Simulation summary

* Zr₃O₃N₂ [Cmcm, #63], (100) surface plane: r²SCAN surface energy 1.21 J/m2
* Li₂SnS₃ [C2/c, #15], (011) surface plane: r2SCAN+rVV10 surface energy 0.63 J/m2
* HgIn4Se3 [Pmn21], (201) surface: r2SCAN+rVV10 surface energy 0.38 J/m2
* CdPdAs₄O₁₂ [P-31m, #162], (11-24) surface plane: r²SCAN surface energy 1.04 J/m2